DFT results

| Crystal | Space group | System | Theory | Remark | Result |
|---|---|---|---|---|---|
| MnSn2 | I4/mcm | Lu substituting for Sn, 1 in 16 | HSE06 hybrid DFT | doubtful | energy of substitution -1.26 eV |
| orthorhombic PdPtNi6B4 | Amm2 | - | r2SCAN meta-GGA | - | E_f -0.19 eV/atom |